Simulation summary

DFT-r2SCAN run on Ru3IrO8 (Cmmm, No. 65), (010) plane strained biaxially by -2% (remark: doubtful) finished: largest O–ligand distance in the first coordination shell = 1.995 Å
DFT-r2SCAN run on Hf2TiVO8 (Cm, No. 8), [001] axis strained uniaxially by -0.75% finished: largest O–ligand distance in the first coordination shell = 2.511 Å, average Poisson strain = 0.242 %
DFT-r2SCAN run on monoclinic HfO2 (P21/c), -1.5% biaxial strain in the (001) plane finished: largest O–ligand distance in the first coordination shell = 2.258 Å, lattice strain Δd/d_0 of the (001) planes = 1.526 %
DFT-PBE run on Al3GaO6 (Cm), +1.5% biaxial strain in the (010) plane finished: largest O–ligand distance in the first coordination shell = 2.091 Å, lattice strain Δd/d_0 of the (010) planes = -0.699 %
DFT-PBE run on TiV2NbO8 (Pmmm, No. 47), [100] axis strained uniaxially by -0.8% finished: largest O–ligand distance in the first coordination shell = 2.007 Å, average Poisson strain = 0.253 %
DFT-PBEsol run on TiGeO4 (Cmmm, No. 65), at 5 GPa finished: largest O–ligand distance in the first coordination shell = 1.966 Å, change in cell volume = -2.093 %
DFT-PBE run on ScTaO4 (Cmmm) finished: largest O–ligand distance in the first coordination shell = 2.179 Å
DFT-PBEsol run on titanium orthosilicate (Cmmm, No. 65), (001) plane strained biaxially by +1.5% finished: largest O–ligand distance in the first coordination shell = 2.032 Å, lattice strain Δd/d_0 of the (001) planes = -0.807 %
DFT-PBEsol run on K3TaNb2O9 (Cm, No. 8), (001) plane strained biaxially by +1% finished: largest O–ligand distance in the first coordination shell = 2.151 Å, lattice strain Δd/d_0 of the (001) planes = -0.993 %
DFT-PBEsol run on strontium dialuminate (C2/c, No. 15), [100] axis strained uniaxially by -3.6% finished: largest O–ligand distance in the first coordination shell = 1.811 Å, average Poisson strain = 1.001 %
PBE+D3(BJ) run on Sn3MgO4 (Amm2, No. 38) finished: largest O–ligand distance in the first coordination shell = 2.246 Å
DFT (LDA) run on Cu2InAlO4 (C2/m, No. 12), [010] axis strained uniaxially by -0.8% finished: largest O–ligand distance in the first coordination shell = 2.167 Å, average Poisson strain = 0.174 %
DFT-PBEsol run on CdZnW2O8 (P2), -1% biaxial strain in the (001) plane finished: largest O–ligand distance in the first coordination shell = 2.417 Å, lattice strain Δd/d_0 of the (001) planes = 0.883 %
DFT-PBE run on Ba2TiSnO6 (Pmm2, No. 25) finished: largest O–ligand distance in the first coordination shell = 2.107 Å
DFT-PBE run on caesium dihydrogen phosphate (P2_1/m, No. 11), (001) plane strained biaxially by -0.75% finished: largest O–ligand distance in the first coordination shell = 1.517 Å, lattice strain Δd/d_0 of the (001) planes = 0.657 %
DFT (LDA) run on KCoO2 (Cmme, No. 67) finished: largest O–ligand distance in the first coordination shell = 1.971 Å
DFT-PBEsol run on TaNb2VO10 (Pm, No. 6), at 12 GPa finished: largest O–ligand distance in the first coordination shell = 2.151 Å, change in cell volume = -5.886 %
DFT-r2SCAN run on lutetium orthoniobate (P2/c, No. 13), (001) plane strained biaxially by +1.5% finished: largest O–ligand distance in the first coordination shell = 1.972 Å, lattice strain Δd/d_0 of the (001) planes = -1.088 %
DFT-PBEsol run on zinc metasilicate (Ibam, No. 72) finished: largest O–ligand distance in the first coordination shell = 1.632 Å
DFT-PBEsol run on WMoO6 (P21/m), -1.5% biaxial strain in the (001) plane finished: largest O–ligand distance in the first coordination shell = 1.896 Å, lattice strain Δd/d_0 of the (001) planes = 1.262 %
DFT-r2SCAN run on wolframite-type nickel tungsten oxide, [001] axis strained uniaxially by -3.6% finished: largest O–ligand distance in the first coordination shell = 2.128 Å, average Poisson strain = 1.173 %
DFT-PBEsol run on Ta3SbO10 (Pm, No. 6), [100] axis strained uniaxially by -1.6% finished: largest O–ligand distance in the first coordination shell = 2.041 Å
DFT-PBE run on SnGeO4 (Cmmm, No. 65), [010] axis strained uniaxially by +0.75% finished: largest O–ligand distance in the first coordination shell = 2.125 Å, average Poisson strain = -0.054 %
DFT-PBE run on beta-InGaO3, at 10 GPa finished: largest O–ligand distance in the first coordination shell = 1.868 Å, change in cell volume = -6.582 %